First-principles data

We ran r2SCAN+rVV10 on a single Ge adatom on bare NiSi(010), in the setting Pnma, whose b is the shortest axis (remark: probably depends on the cell's size; the thin slab distorts; the surface is metastable, as it has a lower form) and found that its shortest distance to an Si atom at the transition state of the lowest-barrier hop is 2.33 Å, its height h at the TS of the most favorable hop, above the top atom of the clean surface is 1.36 Å, its Bader charge at the transition state of the lowest-barrier hop is -0.05 e and its absolute Hirshfeld spin moment of the adatom at the saddle point of the easiest hop is 0.00 Bohr magnetons.